DFT results

PBEsol run on lithium copper bromide Li₄CuBr₅ (R3m) finished: ΔH_f = -1.39 eV/atom